First-principles data

* (101) face of α-cristobalite (SiO₂) bearing 4.9 single silanols (≡Si–OH) per square nanometre, reaction O-BCl2* + H2O2 → O-BCl(OOH)* + HCl (co-reactant's ligand exchange; following O-H* + BCl3 → O-BCl2* + HCl; the grafted B is bonded to one O of the surface), 1.63 nm² cell: r2SCAN+rVV10 TS bond length of the new B-O bond 1.44 angstrom, TS bond length of the new H-O bond 1.06 angstrom, TS bond length of the new H-Cl bond 1.74 angstrom, interatomic O-H distance at the TS for the shorter of two bonds that break 1.09 angstrom, transition-state O-H bond length, longer of the two bonds broken 1.42 angstrom, TS bond length of the scissile B-Cl bond 2.34 angstrom